DFT results

zinc-blende GaP [F-43m], neutral Cu interstitial, 32-atom cell | PBE+D3(BJ) | calculated largest gap near E_F 1.012 eV | calculated E_LUMO − E_HOMO 0.000 eV [measured: undoped GaP (zincblende, F-43m): band gap 2.35 eV (0 K)]
Nb2CoCuSn2 [P3m1], (11-20) face, 6.5 Å thin film | PBEsol | surface energy 1.7 J m⁻²